{"formula": "cubic CaTiO3", "case": "started as Pm-3m", "xc": "r²SCAN", "energy relative to the Cmcm structure [meV/atom]": 51.39}
{"formula": "SrZrO3", "sg": "Imma", "xc": "DFT-LDA", "remark": "doubtful: it includes the strain energy of another functional's geometry", "energy relative to the Cmcm structure [meV/atom]": -2.98}
{"formula": "β-HCrO2", "sg": "Pmn21", "xc": "PBE+U", "remark": "not the ground state; doubtful: it includes the strain energy of another functional's geometry", "energy relative to the Cmcm structure [meV/atom]": -23.01}
{"formula": "perovskite-type CdVO3", "xc": "MACE-MPA-0 (machine-learned potential)", "energy relative to the Cmcm structure [meV/atom]": 22.32}
{"formula": "zinc-blende SnS", "xc": "WC", "remark": "doubtful: it includes the strain energy of another functional's geometry", "energy relative to the Cmcm structure [meV/atom]": 369.7}
{"formula": "NaOH", "sg": "Pbcm", "xc": "SevenNet-l3i5+D3(BJ) (machine-learned potential)", "energy relative to the Cmcm structure [meV/atom]": -5.83}
{"formula": "HgS", "sg": "I4/mmm", "xc": "r²SCAN", "remark": "doubtful: it includes the strain energy of another functional's geometry", "energy relative to the Cmcm structure [meV/atom]": -87.97}
{"formula": "YSi", "sg": "Pm-3m", "xc": "GGA-PBEsol", "remark": "doubtful: it includes the strain energy of another functional's geometry", "energy relative to the Cmcm structure [meV/atom]": 443.7}
{"formula": "TlI", "sg": "Fm-3m", "xc": "PET-OMAD-S (machine-learned potential)", "remark": "doubtful: it includes the strain energy of another functional's geometry", "energy relative to the Cmcm structure [meV/atom]": 3.40}
{"formula": "ilmenite-type NaNbO3", "sg": "R-3", "xc": "r²SCAN", "energy relative to the Cmcm structure [meV/atom]": -5.35}
{"formula": "α-quartz SiO2", "sg": "P3221", "xc": "GGA-PBEsol", "energy relative to the Cmcm structure [meV/atom]": -9.41}
{"formula": "HfSi2", "sg": "Fm-3m", "xc": "GGA-PBE", "remark": "doubtful: it includes the strain energy of another functional's geometry", "energy relative to the Cmcm structure [meV/atom]": 807.8}